Ta5AlC2 (P-6m2); DFT (r2SCAN); density 13.47 g/cm³; mean distance to the nearest neighbour 2.368 Å; lattice constant a 3.069 Å; lattice constant c 14.45 Å; mean distance from the Ta site to its first shell of neighbours 2.616 Å
MgMn3SeSTe2 (Cm); MACE-MPA-0 (machine-learned potential) (remark: without LO-TO splitting); highest zone-center phonon 289 cm-1